Simulation summary

PET-OMat-S (machine-learned potential) predicts that As1 Ga4 N1 P2 (112̄0) (P3m1) (9.3 Å thick film) (remark: doubtful: the cells may differ in a second way, such as a distortion that only some of them made, so their differences needn't come from the stated change) has a surface energy of 0.23 J/m².

DFT-PBEsol predicts that neutral Y on the In site (site 1 of 4) in In9 Mg1 Y2 (P4/mmm) (24 atoms per supercell, pure elements as reference) has a formation energy of -0.80 eV.